DFT results

When ordered Cd₀.₂₅Mg₀.₇₅O in R-3m, #166 is calculated with DFT (r2SCAN), the min. optical phonon freq. at Γ (imag. as negative) is 112.4 cm⁻¹.
When TiIrRuGe in I-4m2 is calculated with DFT (PBEsol), the min. optical phonon freq. at Γ (imag. as negative) is 114.5 cm⁻¹.
We ran PET-OMat-S+D3(BJ) (machine-learned potential) on Cs2Li4Br5Cl in I-42m (at 1 GPa) and found that its min. optical phonon freq. at Γ (imag. as negative) is 55.04 cm⁻¹.
When ZrTiZn in I4mm, #107 is calculated with DFT (PBEsol), the min. optical phonon freq. at Γ (imag. as negative) is 160.1 cm⁻¹.
When PbCd₅Se₆ in C2/m, #12 is calculated with DFT (PBEsol), the min. optical phonon freq. at Γ (imag. as negative) is 54.46 cm⁻¹.
When ordered Ba₂Si₀.₅Ge₀.₅S₂Se₂ in Pm, #6 (uniaxial strain ε = +1.5% along [010]) is calculated with DFT (r2SCAN), the min. optical phonon freq. at Γ (imag. as negative) is 48.37 cm⁻¹, the mean clamped-ion dielectric constant is 4.790 and the long-wavelength index of refraction (isotropic average) is 2.188.
We ran DFT (PBEsol) on CaLi₄P₂ in R-3m, #166 and found that its min. optical phonon freq. at Γ (imag. as negative) is 144.7 cm⁻¹.
When alpha-trisilicon tetranitride in P31c, #159 (+6.75% [0001]/[11-20] shear strain) is calculated with DFT (r2SCAN), the min. optical phonon freq. at Γ (imag. as negative) is 201.5 cm⁻¹, the mean clamped-ion dielectric constant is 4.040 and the long-wavelength index of refraction (isotropic average) is 2.010. Experimentally, unstrained Si3N4 (amorphous) has an electronic permittivity of 3.8. Experimentally, unstrained Si3N4 (α, P31c) has a refractive index of 2.1 (single crystal).
When BaFe₂C₂ in I4/mmm, #139 ((001) in-plane biaxial strain of -1.5%) is calculated with DFT (PBEsol), the min. optical phonon freq. at Γ (imag. as negative) is 93.00 cm⁻¹.
We ran DFT (PBEsol) on tricopper silicide in Pm-3m, #221 (constrained to the Cu₃Ge lattice) and found that its min. optical phonon freq. at Γ (imag. as negative) is 120.8 cm⁻¹.
When WRu₂Zn in P4/mmm, #123 is calculated with DFT (PBEsol), the min. optical phonon freq. at Γ (imag. as negative) is 112.7 cm⁻¹.
We ran DFT (r2SCAN) on Ge5S3Se2 in R-3m and found that its min. optical phonon freq. at Γ (imag. as negative) is -137.4 cm⁻¹.